low-cristobalite SiO2(101) (single-silanol coverage: 4.9 nm⁻²), band of the O-H stretch of weakly hydrogen-bonded OH bonded to Si (the higher in wavenumber of 2 such; 2 modes per cell) at the reacting site after the step O-MoOCl3* + H → O-MoOCl2* + HCl (earlier: MoOCl4 binds at O-H and loses Cl as HCl), 1.6 nm² surface cell
functional: r²SCAN+rVV10
remark: such values missed their lab check in r2SCAN+rVV10; the product may have lower forms
harmonic wavenumber (intensity-weighted mean): 3754 cm-1
harmonic wavenumber with D in place of H: 2734 cm-1